First-principles data

Formula, System, Method, Remark, TS Ir···C distance (bond cleavage) [Å], Magnitude of the TS imaginary frequency with the slab atoms held fixed [cm-1], q_Bader(ads) at the TS [e], ΔE_ZPE‡ for the forward reaction [eV]
reaction Ir(CH2CH)(C2H4)(acac)* → Ir(CH2CH)(acac)* + C2H4* on Ir(100), acac: acetylacetonate, rev-vdW-DF2, DFT didn't follow the whole path, 2.13, 105, -0.32, -0.02